At the DFT-r2SCAN level, Cu (Fm3̄m) (in hydrostatic tension) (remark: not checked against measurements) shows an ideal hydrostatic tensile strength (first peak of the true stress) of 23.3 GPa, an engineering mean linear strain at the peak stress of 14 % and a ratio of the ideal strength to the triaxial modulus 3B of 0.048.